Calculated properties

HSE06-D3(BJ)//r2SCAN+rVV10 predicts that the reaction O-H* + GeH4 → O-GeH3* + H2 (first ligand exchange) on α-cristobalite SiO2(101) surface with 4.9 single silanol groups/nm² (lateral cell size 1.63 nm²) has a slab LUMO energy relative to vacuum after the reaction step (any gaseous product removed) of -1.29 eV.